Computed values

Formula  Symmetry  System  Functional  Remark  Result
post-reaction complex of the gas-phase ligand exchange Cu(acac)2 + SiCl₄ → Cu(acac)Cl + SiCl₃OC(CH₃)(CHC(CH₃)(O))  -  doublet; acac: acetylacetonate  ωB97X-D3(BJ)  -  interatomic distance R(Cu-O) for the bond cleaved during the reaction 3.85 angstrom; MBO of the Cu–O bond that breaks in the reaction 0.00; interatomic distance R(Si-Cl) for the bond cleaved during the reaction 4.58 angstrom; MBO of the Si–Cl bond that breaks in the reaction 0.00; Cu-Cl bond distance (bond that forms during the reaction) 2.14 angstrom; Cu-Cl Mayer bond order (bond formed by the reaction) 0.93
free-standing (112) slab of tetragonal (P42/nmc) ZrO₂ with 8 cation layers  -  indices in the a, b, c = 3.6, 3.6, 5.2 Å setting, adsorbate-free  r²SCAN+rVV10  this method missed its lab check; it may have no barrier to the lower form; only metastable  interlayer relaxation between cation layers 1 and 2 relative to the bulk (numbered from the surface, averaged over both faces) -16.1 %; interlayer relaxation between cation layers 2 and 3 relative to the bulk (numbered from the surface, averaged over both faces) 9.8 %; interlayer relaxation between cation layers 3 and 4 relative to the bulk (numbered from the surface, averaged over both faces) -1.1 %; interlayer relaxation between cation layers 4 and 5 relative to the bulk (numbered from the surface, averaged over both faces) 0.2 %
MgZnO₂  Pmc2₁  Pt_Mg center, atomically ordered alloy  DD-RSH-CAM  -  highest stable defect charge state 3 e; lowest stable charge state -2 e
HZO  Pc  La_Hf–Ta_Hf, polar orthorhombic phase, Hf and Zr in alternate (001) planes, charge +1, spin 1/2, about C1 symmetry, nucleus: O with 1 O at 2.08 Å, 1 Hf at 2.10 Å, 1 Zr at 2.10 Å and 1 La at 2.32 Å, with the most spin  HSE06 hybrid DFT  a lower, rearranged state exists  PAW-sphere p spin population of the atom 0.454 electrons
P at the Cu(111)/Al-terminated wurtzite AlN(0001) coincidence interface  -  substitution at the most compressed Cu site, coverage one solute per 0.72 nm², 13 and 9 surface cells matched, relative rotation 13.9°, AlN strained -2.2% and -2.2%  r2SCAN meta-GGA  not checked against measurements; an idealized interface, with no sites tried inside the AlN  energy of the segregated solute minus that of the solute on a substitutional site in bulk Cu -0.04 eV
[Cr(C₂H₇NO)(C₂H₈NO)(OH)(H₂O)₂]3+ in water  -  octahedral, quartet, ligand bound by 2 alcohol OH and 1 amine N, protonated at amine N and coordinated alcohol O ×2; ligand, in any protonation state: ethanolamine  B3LYP-D4/C-PCM with no outer waters  -  shortest bond length from Cr to the ligand's alcohol OH 2.056 Å; longest bond length from Cr to the ligand's alcohol OH 2.061 Å; Cr–N_amine bond distance 2.060 angstrom; Cr–OH distance 1.876 angstrom; shortest chromium–water bond length 2.017 angstrom; maximum Cr–O(water) bond length 2.026 angstrom
surface reaction Si₃H₈(a) → SiH₃SiH₂(a) + SiH₃(a) on Si-terminated Mo₃Si(110) with F preadsorbed at 14.8 atoms nm⁻²  -  cell cross-section 1.35 nm^2  rev-vdW-DF2  this method missed its lab check on clean surfaces' barriers; the layer has a lower arrangement that the search missed; the surface itself rearranges; counts from the reactant's rearranged layer; the top may be too high, as its layer is in a higher form than the reactant's; may include a further rebuilding of the surface; the barrier may be too low, as DFT didn't follow the whole path; an earlier saddle may be higher; it binds differently on the clean surface  change in apparent activation energy relative to the clean surface, both measured from the gas phase 4.34 eV
SiCl₄* → SiCl₃* + Cl* elementary reaction on Si-terminated IrSi ((011) facet, axes b < a < c) with an P precoverage of 10.2 per nm²  -  cell cross-section 1.57 nm^2  harmonic transition-state theory on RPBE//rev-vdW-DF2  DFT didn't follow the whole path; the reactant is unbound in this method, so this means little  log10 of the forward rate constant in s⁻¹ at 200 °C 0.5; log10 of the forward rate constant in s⁻¹ at 300 °C 2.5; log10 of the forward rate constant in s⁻¹ at 400 °C 4.0
amorphous indium gallium oxide with an atomic In:Ga ratio of 2:1  -  O atom (bonded to 4 In; 3.27 Å from the defect) at interstitial H (charge +1; as a hydroxyl; nearest metals In at 2.5 Å, Ga at 2.6 Å, In at 2.6 Å, Ga at 2.8 Å and In at 2.8 Å)  r2SCAN meta-GGA  such values missed their lab check; a learned potential made the glass  ¹⁷O quadrupolar coupling constant C_Q 4.10 MHz; asymmetry parameter of the nuclear quadrupole interaction 0.35
wurtzite ZnO  P63mc  N on O's site next to S on O's site, charge +2, C1 symmetry, local vibrational mode: the 4th highest of 4, an asymmetric Zn-S-Zn stretch, in a phonon gap  r2SCAN meta-GGA  -  inclination to the c axis of the motion of the sulfur atom in the defect 35 °
hydroxylated α-Al₂O₃(0001) with bridging OH at 15.3 per nm²  -  recoil ejection of Al from the surface, kick along the outward normal to the Al atom, which has 6 Al-O bonds to the surface and lies 1.76 Å below the highest atom, 1.37 nm² cell at 0 K, one trajectory after a recoil of 8.111 eV, the departing fragment being the kicked atoms with any ligands that hung on them, less any that have broken away  r²SCAN molecular dynamics  may be off, as the trajectory didn't conserve energy well  restoring force acting on the outgoing fragment, t = 7.47 fs 7.46 eV/Å; restoring force acting on the outgoing fragment, t = 17.02 fs 3.72 eV/Å; restoring force acting on the outgoing fragment, t = 30.7 fs 2.67 eV/Å; restoring force acting on the outgoing fragment, t = 54.94 fs 0.02 eV/Å; restoring force acting on the outgoing fragment, t = 96.93 fs -0.40 eV/Å; restoring force acting on the outgoing fragment, t = 127.67 fs -2.17 eV/Å
crystalline GaSb (F-43m) containing 6.25 Sn_Ga impurities per hundred Ga sites (1.1×10²¹ cm⁻³)  -  ordered doping with neutral centers, lattice parameters constrained to undoped r2SCAN+rVV10 values, excluding spin-orbit coupling  HSE06 on r²SCAN geometries  this method missed its lab check  calculated band-gap change ΔEg for jellium electron doping of the pure host to the same carrier concentration -0.010 eV